First-principles data

tantalum nitride (P-6m2), randomly distributed substitutional Si on Ta sites, 2.9 per 100 lattice sites, or 6% of the Ta sites / PBEsol / rms displacement u_rms of atoms from their lattice sites 0.07 angstrom / largest principal strain against the perfect crystal at equal volume (in any cell, uncertain by up to 2 points) 0.5 %
ditungsten nitride (I4_1/amd), randomly distributed substitutional H on N sites, 6.2 per 100 lattice sites, or 19% of the N sites / PBEsol / rms displacement u_rms of atoms from their lattice sites 0.07 angstrom / largest principal strain against the perfect crystal at equal volume (in any cell, uncertain by up to 2 points) 1.5 %